monoclinic InFeY (C2/m, No. 12); PBEsol+DMFT; largest lasting moment of a d shell in the paramagnet 0.674 μB; largest instantaneous moment of a d shell 1.883 μB; mass enhancement of the quasiparticles 1.814
tetragonal Al2ScYN4 (I-4m2, No. 119); HSE06; formation energy -1.44 eV per atom
Mn5Ni (P-62m); vdW-DF-cx; density of states within about 0.2 eV of the Fermi level 1.287 states/eV per atom
rhombohedral SnPb4Se3Te2 (R3m, No. 160), +0.75% biaxial strain in the (11-20) plane; r2SCAN; lattice constant c 54.88 Å; density 7.594 g/cm³; mean distance to the nearest neighbour 3.015 Å
trigonal PbCa2O3 (P-3m1, No. 164); PBEsol (remark: without LO-TO splitting); highest zone-center phonon frequency 471 cm⁻¹
hexagonal Al3NiCoIrZr3 (P-6, No. 174), +3.6% biaxial strain in the (0001) plane, other dimensions held; r2SCAN; mean distance to the nearest neighbour 2.626 Å; shortest distance from Zr to its first shell of neighbours 2.730 Å; longest distance from Zr to its first shell of neighbours 3.138 Å
monoclinic Al2F3 (C2/m, No. 12), on the lattice of In2F3; GW (G0W0@r2SCAN); onset of strong absorption (10 per μm) 1.994 eV; reflectance at 589 nm 45.12 %; refractive index at 589 nm 4.456; extinction coefficient at 589 nm 1.647; refractive index at 193 nm 1.370; extinction coefficient at 193 nm 0.571
rhombohedral YbNaO2 (R-3m, No. 166); MVS (remark: doubtful); hole mass (harmonic mean over directions) 1.014 m_e
trigonal IrKTe2 (P-3m1, No. 164); GAM; bulk modulus 41 GPa
tetragonal PdMgBN (P4/nmm, No. 129); PET-OMat-S (machine-learned potential); lowest optical phonon at the zone centre (negative if imaginary) -169.5 cm⁻¹
RbKCo4Te4 (C2/m), no spin; LDA; volume 22.3 Å³ per atom
cubic InNi2Ce (Fm-3m, No. 225); PBEsol; volume 17.1 Å³ per atom
orthorhombic Mg4CdS3Te2 (Imm2, No. 44); HSE06; calculated band gap 2.34 eV
monoclinic ordered Mo0.75W0.25Se3 (Cm, No. 8); r2SCAN+rVV10; mean distance from the Se site to its first shell of neighbours 2.397 Å
tetragonal CuNiAsO (P4/nmm, No. 129), on the lattice of PdCuAsO; r2SCAN (remark: doubtful); density of states within about 0.2 eV of the Fermi level 0.518 states/eV per atom
hexagonal manganese(II) carbodiimide (P63/mmc, No. 194); HISS (remark: not the ground state); volume 11.7 Å³ per atom